First-principles data

Ni12GaSi3 (#123) | DFT-r2SCAN | ⟨q_Bader⟩(Ni) -0.15 e | ⟨q_Bader⟩(Ga) 0.46 e | ⟨q_Bader⟩(Si) 0.46 e
MnCu3 (P63/mmc) | DFT-r2SCAN | ⟨q_Bader⟩(Mn) 0.71 e | ⟨q_Bader⟩(Cu) -0.24 e